Computed values

formula	symmetry	method	remark	formation energy referenced to the P21/m phases of AsSeBr and AsSBr [meV atom⁻¹]
As4Se3SBr4	Cm	HSE03	doubtful: it includes the strain energy of another functional's geometry	-1.559
As<sub>4</sub>SeS<sub>3</sub>Br<sub>4</sub>	#8	rVV10	doubtful: the cell and its end members may not have kept one structure	1.061